First-principles data

NbMoSe<sub>3</sub>Te (P3m1), (0001) biaxial strain, ε = +2%; MS2; DOS within ~0.2 eV of E<sub>F</sub> 0.520 states/eV per atom
In3N2As (Imm2), +2% biaxial strain in the (001) plane, other dimensions held; PBEsol; DOS within ~0.2 eV of E<sub>F</sub> 0.094 states/eV per atom; strain energy 9.216 meV atom⁻¹; mean in-plane stress σ<sub>∥</sub> (positive = tensile) 3.899 GPa
In5PAs4 (R3m); r²SCAN; unit cell dimension a 4.290 Å; length of lattice vector c 52.55 Å; crystallographic density D<sub>x</sub> 5.381 g cm⁻³; avg. NN distance r<sub>NN</sub> 2.617 Å
NbAlCoNi (Pmmm), on the lattice of NbRuCoNi; PBEsol; avg. NN distance r<sub>NN</sub> 2.605 Å; mean distance d<sub>avg</sub> of the 12 nearest atoms from the Al site 2.613 Å